Computed values

[r²SCAN] amorphous InGaZnO4 of low density (5.53 g/cm³), Ga atom (bonded to 4 O; 3.05 Å from the defect) at an O vacancy (charge +2; the missing O was bonded to 2 In and 1 Ga; nearest metals In at 2.4 Å, In at 2.5 Å, Ga at 2.9 Å, Ga at 3.0 Å and Zn at 3.1 Å) (remark: not checked against measurements; a learned potential made the glass; without the cell's charged background, about 0.2 eV higher per unit of positive charge; with the core hole its sign may differ): initial-state Ga 1s binding energy relative to the average for gallium in the defect-free film = -0.01 eV, change in the atom's initial-state Ga 1s binding energy on introducing the defect = 0.04 eV